DFT results

DFT-r2SCAN gives Sc2Ni2Zn3 [C2/m] a shortest Ni–Zn distance of 2.43 Å and a shortest Sc–Ni distance of 2.59 Å.
r2SCAN+rVV10 gives BaAg2SnSb2 [P-3m1] an elastic modulus c11 of 99.3 GPa, an elastic modulus c12 of 45.8 GPa, an elastic modulus c13 of 38.7 GPa, an elastic modulus c33 of 44.9 GPa, an elastic modulus c44 of 25.4 GPa and an elastic modulus c14 of 6.1 GPa.
DFT-r2SCAN gives Ba2AgAu [Pmc21] a density of states at the Fermi level with spin-orbit coupling of 0.62 per eV per atom.
DFT-r2SCAN gives Ca2MgGa2 [C2/m] a nearest-neighbour spacing d(Ga–Ga) of 2.54 Å, a shortest Mg–Ga distance of 2.76 Å and a shortest Ca–Ga distance of 3.16 Å.
DFT-r2SCAN gives Pd2CuZn9 [P-1] a 4d-projected electron count per Pd site in the occupied bands of 9.6, a barycentre of the filled part of the Pd 4d band referenced to the Fermi energy of -3.42 eV, a 3d-projected electron count per Cu site in the occupied bands of 9.8, a barycentre of the filled part of the Cu 3d band referenced to the Fermi energy of -3.29 eV, a 3d-projected electron count per Zn site in the occupied bands of 10 and a barycentre of the filled part of the Zn 3d band referenced to the Fermi energy of -7.84 eV.
DFT-r2SCAN gives Sc2MgRh [P4/mmm] a shortest Sc–Rh distance of 2.79 Å and a shortest Sc–Mg distance of 3.18 Å.
DFT-r2SCAN gives Sr2YAu2 [P4/mbm] a volume per atom of 29.8 A^3/atom.
DFT-r2SCAN predicts that Sc4NbRh5 [P4/mmm] has an incompressibility of 156 GPa.
DFT-r2SCAN predicts that AcB2O4I [P-1] has a mean atoms-in-molecules (AIM) basin volume for Ac of 22.1 Å3, a mean atoms-in-molecules (AIM) basin volume for B of 1.5 Å3, a mean atoms-in-molecules (AIM) basin volume for O of 15.0 Å3 and a mean atoms-in-molecules (AIM) basin volume for I of 44.2 Å3.
DFT-r2SCAN predicts that Hf2Ag3 [P4/nmm] has an electronic DOS at the Fermi energy of 0.25 per eV per atom.
DFT-r2SCAN gives CsGdP4O12 [P21/c] a Gd local moment of 6.88 μB.
r2SCAN+U gives CrWO4 [Cmmm] a pressure coefficient of the band gap dE_g/dP of -2.2 meV/GPa, a calculated volumetric deformation potential of the energy gap of 0.54 eV, a calculated volume deformation potential of the minimum direct band gap of 1.83 eV, a volume dependence of the magnetic moment, ∂ln m/∂ln V of 0.20 and a K of 242 GPa.
r2SCAN+rVV10 gives CsMnSb [P4/nmm] a net spin moment of 0.00 μ_B/atom.
DFT-HSE06 predicts that TlMnBrCl2 [P4/mmm] has a calculated energy band gap of 4.60 eV.
DFT-r2SCAN predicts that CaSc2Pd4Zn [R-3m] has a PDOS(E_F) of calcium 3d orbitals per eV per atom of Ca of 0.33, a PDOS(E_F) of scandium 3d orbitals per eV per atom of Sc of 0.81, a PDOS(E_F) of palladium 4d orbitals per eV per atom of Pd of 0.15 and a PDOS(E_F) of zinc 3d orbitals per eV per atom of Zn of 0.009.
DFT-r2SCAN gives ZrTi2 [Cmcm] a PDOS(E_F) of zirconium 4d orbitals per eV per atom of Zr of 0.63 and a PDOS(E_F) of titanium 3d orbitals per eV per atom of Ti of 0.87.
DFT-r2SCAN predicts that Ta12MoO33 [C2] has a calculated minimum vertical band gap in the presence of SOC of 3.13 eV.
DFT-r2SCAN gives V4Mo4Cr [I4/mmm] an electronic DOS at the Fermi energy of 0.67 per eV per atom.
r2SCAN+rVV10 gives Ra2PbSe3 [Immm] an n-type DOS effective mass of 1.6 m_e, an effective DOS N_c (T = 300 K) of 4.9e+19 per cm³, a splitting between the lowest and second-lowest conduction bands of 1.52 eV, a m_h* of 1.1 m_e, a hole DOS mass m_dh of 4.8 m_e and an effective density of states for holes at T = 300 K of 2.7e+20 per cm³.
r2SCAN+rVV10 predicts that trimeric TcOF4 has an electron effective mass in the ab plane of 34 m_e.
DFT-r2SCAN predicts that Sr4Zn3 [R-3m] has a shortest Sr–Zn distance of 3.30 Å.
DFT-r2SCAN predicts that Ni9Al2Sn [P4/mmm] has a CIELAB lightness L* of 86, an a* value of -3, a CIE 1976 b* coordinate of 7 and a chroma (C*_ab) of 8.
DFT-r2SCAN gives Fe3Rh2Pt [P4/mmm] a heat of formation of -0.23 eV/atom.
r2SCAN+rVV10 gives C14H11CdClN4S [P-1] a 1s-projected electron count per H site in the occupied bands of 0.7, a H 1s-band center vs. VBM (occupied states) of -6.19 eV, a 3p-projected electron count per S site in the occupied bands of 4.4, a S 3p-band center vs. VBM (occupied states) of -2.57 eV, a 3p-projected electron count per Cl site in the occupied bands of 5.7 and a Cl 3p-band center vs. VBM (occupied states) of -2.15 eV.
DFT-HSE06 gives Cs2Pt3S4 [Fmmm] a calculated energy band gap of 2.61 eV.
DFT-r2SCAN predicts that BaPdCr2O8 [P-3] has an incompressibility of 29 GPa.
r2SCAN+U gives LiSrTiF6 [Cc] a V_zz(Li) of -0.047 ×10²¹ V/m², a η_Q(Li) of 0.49, an absolute value of eQV_zz/h at the lithium nucleus of 0.045 MHz, a frequency of the uppermost Li NQR line of 0.024 MHz, a V_zz(Sr) of -3.28 ×10²¹ V/m² and a η_Q(Sr) of 0.25.
DFT-r2SCAN gives BaMn2Ga9 [P6/mmm] a (ρλ)_max (worst transport axis) of 28.0 ×10⁻¹⁶ Ω m².
r2SCAN+rVV10 gives C13H14ClN3O3 [P-1] a V_zz(Cl) of 34.8 ×10²¹ V/m², a η_Q(Cl) of 0.12, an absolute value of eQV_zz/h at the chlorine nucleus of 68.8 MHz and a frequency of the uppermost Cl NQR line of 34.5 MHz.
DFT-r2SCAN predicts that Pt5GeAs [P4/mmm] has a (ρλ)_max (worst transport axis) of 18.6 ×10⁻¹⁶ Ω m².
DFT-r2SCAN gives CaLaPd2Ga2 [P-3m1] (remark: metallic, and in good metals electrons carry most of the heat) a B/G of 3.83, a longitudinal speed of sound of 3.63 km s⁻¹, a transverse elastic wave velocity v_t of 1.60 km s⁻¹, an average speed of sound of 1.80 km s⁻¹, a T_Debye of 191 K and a minimum lattice thermal conductivity of 0.48 W m-1 K-1.
r2SCAN+rVV10 gives NaHgAs [Fddd] a volume per atom of 27.6 A^3/atom.